* SnTi₃O₈ (space group P2): the study of doping limits (r2SCAN, against HSE06's band edges) n-type doping limit below the conduction band minimum 0.06 eV, E_F − E_V at the p-type doping limit 1.78 eV
* MgBF₅ (space group C2/c): DFT-r2SCAN magnetic moment per atom 0.00 μ_B/atom
* ordered CdTe₀.₂₅S₀.₇₅ (space group I4̄2m): r2SCAN+rVV10 formation enthalpy -0.70 eV atom⁻¹
* W₈Ti₈AgTl₇O₄₀F₈ (space group Cm): HSEsol theoretical E_gap 4.14 eV
* Ga₂AgAsSe₂ (space group I4̄m2): DD-RSH-CAM with spin-orbit coupling theoretical E_gap 1.09 eV
* Sc₅Te (space group P4/mmm): r2SCAN+rVV10 B_0 65 GPa
* TiGaSbO₆ (space group P4₂nm): DFT-HSE06 theoretical E_gap 3.43 eV
* CuHfSiAs (space group P4/nmm): DFT-r2SCAN B_0 136 GPa